First-principles data

According to PET-MAD, on structures that it relaxed and DFT didn't, the TcHoSi(101) surface in Pnma, #62 (remark: on (101), nearest to Tc) has a dissociation barrier of adsorbed N2 (MLIP, on MLIP-relaxed structures) of 1.00 eV and a N2 dissociation final-state energy EFS (adjacent fragments, ML potential energies and geometries) of -1.31 eV.